First-principles data

1. ScRuIn3 (Pm-3m): r2SCAN ε_2^inter(3 eV) 18, ε_2^inter(5 eV) 10
2. orthorhombic Ca-Ni-Al compound CaNiAl (#57): r2SCAN ε_2^inter(0.5 eV) 60, ε_2^inter(0.75 eV) 46, ε_2^inter(1 eV) 31, ε_2^inter(1.25 eV) 26, ε_2^inter(1.5 eV) 21, ε_2^inter(2 eV) 16
3. tetragonal Yb-Pd-In compound Yb2Pd2In (#127): r2SCAN ε_2^inter(0.5 eV) 111, ε_2^inter(0.75 eV) 79, ε_2^inter(1 eV) 42, ε_2^inter(1.25 eV) 31, ε_2^inter(1.5 eV) 22, ε_2^inter(2 eV) 15
4. hexagonal Pt9Ga3B4 (platinum gallium boride) (#190): r2SCAN ε_2^inter(3 eV) 14, ε_2^inter(5 eV) 11